Computed values

We ran PBEsol+DMFT on a neutral Se monovacancy (V_Se) (site 1 of 4) in Cr5NaSe8 in No. 12 (28 atoms/cell) and found that its maximum long-time d-shell magnetic moment in the paramagnetic phase is 3.809 μB and its largest instantaneous d-shell magnetic moment is 3.948 μB.
When an As-for-Co substitution (As_Co) in Co2GeMn in No. 225 (dopant: As, 25%) is calculated with PBEsol+DMFT, the maximum long-time d-shell magnetic moment in the paramagnetic phase is 3.262 μB and the largest instantaneous d-shell magnetic moment is 3.477 μB.
When a (0 1 0) slab of GaNiV4 in No. 65 (slab thickness = 6.2 Å) is calculated with PBEsol+DMFT, the maximum long-time d-shell magnetic moment in the paramagnetic phase is 0.656 μB, the largest instantaneous d-shell magnetic moment is 2.099 μB and the m*/m_band is 1.619.
We ran PBEsol+DMFT on D019 WCo3 in P63/mmc and found that its maximum long-time d-shell magnetic moment in the paramagnetic phase is 0.227 μB and its largest instantaneous d-shell magnetic moment is 1.462 μB.
We ran PBEsol+DMFT on CaCo3Ga2 in No. 191 and found that its maximum long-time d-shell magnetic moment in the paramagnetic phase is 0.558 μB and its largest instantaneous d-shell magnetic moment is 1.463 μB.
When an O-for-S substitution (O_S) (3-fold site) in lacunar spinel AlS8V4 in No. 216 (dopant: O, 3.12%) is calculated with PBEsol+DMFT (remark: doubtful: the result may owe much to the strain of another method's geometry), the maximum long-time d-shell magnetic moment in the paramagnetic phase is 1.364 μB and the largest instantaneous d-shell magnetic moment is 2.128 μB.
When jacobsite (manganous ferrite) is calculated with PBEsol+DMFT, the maximum long-time d-shell magnetic moment in the paramagnetic phase is 4.807 μB and the largest instantaneous d-shell magnetic moment is 4.826 μB.
When B2 cobalt monoaluminide is calculated with PBEsol+DMFT, the maximum long-time d-shell magnetic moment in the paramagnetic phase is 0.152 μB and the largest instantaneous d-shell magnetic moment is 1.313 μB.
We ran PBEsol+DMFT on MnSe3Sn4Te2 in No. 8 and found that its maximum long-time d-shell magnetic moment in the paramagnetic phase is 4.816 μB and its largest instantaneous d-shell magnetic moment is 4.836 μB.
We ran PBEsol+DMFT on a Zn-for-Co substitution (Zn_Co) in inverse Heusler CoGeMn2 in No. 216 (dopant: Zn, 25%) and found that its maximum long-time d-shell magnetic moment in the paramagnetic phase is 2.798 μB and its largest instantaneous d-shell magnetic moment is 3.115 μB.
When a (10-11) film of Mo2O3 (about 10 Å thick, with S for the outermost O) is calculated with PBEsol+DMFT, the maximum long-time d-shell magnetic moment in the paramagnetic phase is 0.217 μB, the largest instantaneous d-shell magnetic moment is 1.727 μB and the m*/m_band is 1.230.
We ran PBEsol+DMFT on P substituting for N in MnN in I4/mmm (1 in 16) and found that its maximum long-time d-shell magnetic moment in the paramagnetic phase is 3.589 μB and its largest instantaneous d-shell magnetic moment is 3.789 μB.
When C substituting for B in Mn2Co21B6 in Fm-3m (1 in 6) is calculated with PBEsol+DMFT, the maximum long-time d-shell magnetic moment in the paramagnetic phase is 3.466 μB and the largest instantaneous d-shell magnetic moment is 3.663 μB.
When a film, in (001) orientation, of Ag2Co2Cu (~11 Å thick, indexed on the ordered crystal's axes, outermost Ag replaced by In) is calculated with PBEsol+DMFT, the maximum long-time d-shell magnetic moment in the paramagnetic phase is 1.130 μB, the largest instantaneous d-shell magnetic moment is 1.683 μB and the m*/m_band is 2.924.
When a (10-10) slab of AlCCrTa in No. 186 (slab thickness = 7.7 Å) is calculated with PBEsol+DMFT, the maximum long-time d-shell magnetic moment in the paramagnetic phase is 3.037 μB and the largest instantaneous d-shell magnetic moment is 3.399 μB.
When a (0 1 0) slab of Fe3Mn2Pd in No. 12 (slab thickness = 3.5 Å) is calculated with PBEsol+DMFT, the maximum long-time d-shell magnetic moment in the paramagnetic phase is 3.765 μB and the largest instantaneous d-shell magnetic moment is 3.868 μB.
We ran PBEsol+DMFT on a neutral Te monovacancy (v_Te) (next to 2 Cr, 1 In and 1 V) in Cr3InTe8V in No. 160 (26 atoms/cell) and found that its maximum long-time d-shell magnetic moment in the paramagnetic phase is 3.599 μB and its largest instantaneous d-shell magnetic moment is 3.792 μB.
We ran PBEsol+DMFT on CaGe2O7Ti in No. 5 and found that its maximum long-time d-shell magnetic moment in the paramagnetic phase is 0.000 μB and its largest instantaneous d-shell magnetic moment is 1.154 μB.
We ran PBEsol+DMFT on a two-dimensional structure of 1T-cobalt diselenide (number of layers: 1) and found that its maximum long-time d-shell magnetic moment in the paramagnetic phase is 0.190 μB, its largest instantaneous d-shell magnetic moment is 1.369 μB and its m*/m_band is 1.250.
We ran PBEsol+DMFT on YRuPO in P4/nmm and found that its maximum long-time d-shell magnetic moment in the paramagnetic phase is 0.067 μB and its largest instantaneous d-shell magnetic moment is 1.441 μB.
We ran PBEsol+DMFT on a neutral O monovacancy (v_O) (site 8 of 12) in O12V5 in No. 1 (34 atoms/cell) and found that its maximum long-time d-shell magnetic moment in the paramagnetic phase is 0.928 μB and its largest instantaneous d-shell magnetic moment is 1.607 μB.
When a neutral Pd-on-Ge antisite defect (Pd_Ge) in GeInPd4Pt in No. 123 (28 atoms/cell) is calculated with PBEsol+DMFT, the maximum long-time d-shell magnetic moment in the paramagnetic phase is 0.101 μB and the largest instantaneous d-shell magnetic moment is 0.725 μB.
We ran PBEsol+DMFT on Fe2Si (diiron silicide) in No. 189 and found that its maximum long-time d-shell magnetic moment in the paramagnetic phase is 1.695 μB and its largest instantaneous d-shell magnetic moment is 2.228 μB.
We ran PBEsol+DMFT on a S-for-Te substitution (S_Te) in IPdTe in No. 131 (1/8 substitution) and found that its maximum long-time d-shell magnetic moment in the paramagnetic phase is 0.025 μB and its largest instantaneous d-shell magnetic moment is 0.798 μB.